Crystal, Symmetry, Case, Theory, Remark, Result, lab value
B20 RuGe, P213, "Zr_Ru center, 1 in every 16 substituted", r2SCAN, doubtful, net spin moment of the cell 2 μB; largest spin moment on one atom 0.352 μB, -
(110)-oriented tetragonal Pd-Au-Cu compound Pd2AuCu3 surface, P4/mmm, slab thickness = 4.3 Å, HSE12s, -, density of states within about 0.2 eV of the Fermi level 0.193 states/eV per atom, -
monoclinic magnesium cadmium oxide (Mg2CdO3), P2/m, -, SevenNet-l3i5+D3(BJ) (machine-learned potential), -, shear modulus (Hill average) 74.99 GPa; Young's modulus (Hill average) 193.8 GPa; Poisson's ratio (Hill average) 0.292; longitudinal speed of sound in a polycrystal 6.917 km/s; transverse speed of sound in a polycrystal 3.750 km/s; elastic Debye temperature 562.8 K, -
cubic Sc-Ni compound ScNi2, Fd-3m, "Zr_Sc center, 1 in every 8 substituted", r2SCAN, -, density of states within about 0.4 eV of the Fermi level 0.749 states/eV per atom, -
trigonal Au-Ag-Zn compound Au3Ag7Zn, P3, "Zn_Ag× center (next to 9 Ag and 3 Au), 33-atom host supercell", HSE06, doubtful, density of states within about 0.4 eV of the Fermi level 0.217 states/eV per atom, -
(001)-oriented monoclinic Y-Rh-Ni compound Y4RhNi surface, C2/c, slab thickness = 5.0 Å, SOGGA, doubtful: it includes the strain energy of another functional's geometry, surface energy 1.1 J/m², -
nickel hafnium arsenide (NiHfAs2), -, "(100) surface slab, around 10 Å in thickness, indices relative to the ordered structure's axes, outermost As exchanged for Bi", HSE06, -, density of states within about 0.2 eV of the Fermi level 0.441 states/eV per atom, -
monoclinic barium strontium silver oxide (BaSr2Ag3O6), C2/m, -, LAK, doubtful: it includes the strain energy of another functional's geometry, formation energy -1.7 eV per atom, -
tetragonal La2RuIrP2O2, P-4m2, "V_Ir× center, 32-atom host supercell", r2SCAN, -, mean outward shift of the defect site's first shell of neighbours -0.139 Å; largest shift of a host atom 0.153 Å, -
RuO2, C2/m, -, vdW-DF-cx, -, density of states within about 0.2 eV of the Fermi level 0.544 states/eV per atom, -
(11-20)-oriented Nb2CuC MAX phase surface, -, slab thickness = 7.8 Å, r2SCAN, -, work function 3.2 eV, -
trigonal rubidium sodium mercury fluoride (RbNaHgF6), P312, -, r2SCAN, -, lattice constant a 5.833 Å; lattice constant c 5.912 Å; density 4.033 g/cm³; mean distance to the nearest neighbour 2.184 Å, -
tetragonal sodium mercury tin selenide (Na2HgSnSe4), I-4, -, HSE06, -, volume 31 Å³ per atom, -
orthorhombic vanadium selenide (VSe), Cmcm, "Co_V center, 1 in every 16 substituted", HSE06, -, calculated gap between filled and empty levels 1.851 eV; net spin moment of the cell 0.000 μB; largest spin moment on one atom 2.622 μB, -
(001)-oriented cubic RhSbS surface, P213, slab thickness = 9.0 Å, r2SCAN, -, calculated band gap 0.3 eV, -
tetragonal Zr-Cd compound ZrCd, P4/nmm, -, HSE06, -, calculated band gap 0.0 eV, -
(001)-oriented orthorhombic ordered Sb2Se1.5Te1.5 surface, Immm, slab thickness = 10.8 Å, HSE06, -, calculated band gap 0.0 eV, bulk Sb2Se1.5Te1.5 (alloy): optical gap 0.09 eV (optical properties)
rhombohedral yttrium nitride (Y5N), R-3m, -, PET-OMAD-S (machine-learned potential), -, bulk modulus 49 GPa, -
tetragonal magnesium beryllium lead arsenide (MgBePb2As4), I-4, -, PBEsol, -, volume 26 Å³ per atom, -
(101)-oriented tetragonal Sr-Ni-In compound SrNi4In2 surface, I4/mcm, slab thickness = 11.0 Å, HSE06, -, calculated band gap 0.0 eV, -
rhombohedral Ca-Rh-Ni compound Ca2Rh3Ni, R-3m, "Pt_Ni center, 1 in every 4 substituted", HSE06, doubtful: it includes the strain energy of another functional's geometry, substitution energy -1.4 eV, -
monoclinic potassium lithium lead oxide (K2Li2PbO4), C2/m, "Li_i× center, supercell size: 27 atoms, reference: pure elements", r2SCAN, -, formation energy -0.4 eV, -
monoclinic ordered In0.75Al0.25As0.75Sb0.25, Pm, -, r2SCAN, -, lattice constant a 6.098 Å; lattice constant b 4.315 Å; lattice constant c 8.667 Å, -
InCuSnS3, Ama2, -, MACE-MPA-0 (machine-learned potential), -, formation energy -0.4 eV per atom, -
monoclinic Mn-Cu-Zn compound MnCu2Zn6, C2/m, -, PBEsol, not the ground state, lattice constant a 11.04 Å; lattice constant b 3.772 Å; lattice constant c 5.928 Å; density 8.143 g/cm³; mean distance to the nearest neighbour 2.574 Å; β of the conventional cell 108.4 °, -
NbAsSe5, P21/m, -, HSE06+D3(BJ), -, calculated band gap 0.0 eV, -
Pd2CuAl3, P4/mmm, "(101) surface, 8.6 Å film", HSE06, -, density of states within about 0.2 eV of the Fermi level 0.311 states/eV per atom, -
orthorhombic barium oxide (Ba3O), Cmme, "(110)-oriented surface, slab thickness = 12.0 Å", PBEsol, -, density of states within about 0.2 eV of the Fermi level 1.219 states/eV per atom, -
trigonal Hf4PtSe6Te4, P3m1, "Pt_Se× center (site 4 of 6), supercell size: 45 atoms, reference: pure elements", SevenNet-0 (machine-learned potential), doubtful: it includes the strain energy of another functional's geometry, formation energy 2.2 eV, -
SrMgPd, Pnma, -, r2SCAN, -, density of states within about 0.4 eV of the Fermi level 0.421 states/eV per atom, -
orthorhombic iron palladium aluminum boride (Fe2PdAl2B2), Cmmm, "(100)-oriented surface, slab thickness = 7.2 Å", HISS, -, magnetic moment 0.7 μB per atom, -
tetragonal Sr-Au-Zn-Sn compound Sr2AuZn4Sn3, P-4m2, -, PBEsol, -, density of states within about 0.4 eV of the Fermi level 0.334 states/eV per atom, -